r²SCAN gives LaMnFeSi2 in I-4m2 (remark: metallic, and in good metals electrons carry most of the heat) a bulk/shear modulus ratio of 1.27, a v$_l$ of 5.72 km/s, a transverse speed of sound of 3.54 km/s, a Debye sound velocity v$_D$ of 3.91 km/s, a Debye temperature of 447 K and a glass limit of κ$_{lat}$ of 1.0 W/mK.